Computed values

ZnO, vanadium incorporated on the zinc sublattice, total magnetic moment 1 μB for q = +2 and 2 μB for q = +1 by DD-r²SCAN + one-dimensional multiphonon theory with HSE06 coupling (remark: from an extrapolated curve; other routes probably dominate; such values missed their lab check badly, and real capture can be far faster) -> direct nonradiative multiphonon electron capture cross section at T = 300 K, initial charge state +2 1e-16 cm²
MgCl2(10-14), ligand transfer Cl* + Ga(CH3)3 → CH3* + GaCl(CH3)2, which hands CH3 to a top Mg atom (originally bonded to 5 Cl), 1.56 nm² cell by HSE06-D3(BJ)//r²SCAN+rVV10 (remark: r2SCAN+rVV10 missed its lab check on barriers; no saddle was found) -> activation energy from the adsorbed state 2.02 eV, overall barrier height with desorption, max(E_j − E_i) for state j after state i 2.02 eV